Calculated properties

tetragonal Ga<sub>2</sub>Mg<sub>2</sub>BaN<sub>4</sub> [P4/m, tetragonal] by DFT-HSE06 → net magnetization 0.00 μB/atom
orthorhombic NaP<sub>5</sub> [Pnma, orthorhombic] by perturbation theory (r2SCAN) → ε<sub>∞</sub> (AMSET input) 8.6
orthorhombic InYN<sub>2</sub> [Pna2<sub>1</sub>, orthorhombic] by r2SCAN with independent particles and HSE06's gap, where absorption reaches 1 per μm (remark: by direct transitions alone, 0.21 eV above the indirect gap) → E(α = 1 μm⁻¹) 2.75 eV
orthorhombic Sr<sub>2</sub>Si<sub>3</sub> (010) [Cmcm, orthorhombic] by DFT-r2SCAN → surface formation energy 0.46 J m-2
triclinic Pd<sub>13</sub>Ge<sub>2</sub> (1-21) [P-1, triclinic] by r2SCAN+rVV10 → workfunction 5.09 eV
hexagonal Pb<sub>3</sub>Li<sub>2</sub>Na [P6/mmm, hexagonal] by DFT-r2SCAN → bulk modulus K 27 GPa
FeB-type MnB [Pnma, orthorhombic] by r2SCAN+DMFT at 600 K with a fixed double counting → relative change in resistivity for a tenfold reduction in the assumed scattering rate 14 %, electronic contribution to the thermal conductivity of the paramagnetic phase at 600 K (DMFT) 14.6 W m⁻¹ K⁻¹
tetragonal SnCd<sub>2</sub>SiAs<sub>4</sub> [I-4, tetragonal], start: r²SCAN by GW (G₀W₀@r2SCAN) → computed energy band gap 0.82 eV